Compound  Case  Method  Remark  IR band intensity per simulation cell (electric field along the surface normal) [km/mol]
hydroxylated α-cristobalite SiO2(101) (single silanols, 4.9 OH/nm²)  band of the O-H stretch of weakly hydrogen-bonded OH bonded to Si (the higher in wavenumber of 2 such; 2 modes per cell) at the reacting site before the step O-H* + Si(nPr)Cl3 → O-Si(nPr)Cl2* + HCl, cell area 1.6 nm²  rev-vdW-DF2  not checked against measurements  6.0